Calculated properties

Calculations on Bi$_3$Pd$_4$MgSr$_2$ [P$\bar{4}$m2] with r2SCAN+rVV10 yield a states at the Fermi level per eV per atom of its element (Sr 4d) of 0.40, a states at the Fermi level per eV per atom of its element (Pd 4d) of 0.29, a states at the Fermi level per eV per atom of its element (Bi 6s) of 0.047 and a states at the Fermi level per eV per atom of its element (Bi 6p) of 0.54.
Calculations on AgPd$_2$Sc$_2$ [P4/mbm] with DFT (r2SCAN) yield a states at the Fermi level per eV per atom of its element (Sc 3d) of 1.09, a states at the Fermi level per eV per atom of its element (Pd 4d) of 0.13 and a states at the Fermi level per eV per atom of its element (Ag 4d) of 0.039.